Calculated properties

CsK5P2 (P3m1) | DFT-LDA | bulk modulus B0: 20 GPa
SrNiSeO₆ (P312, #149) | GGA-PBEsol (remark: doubtful) | ⟨ε∞⟩: 5.997 | direction-averaged n(0): 2.449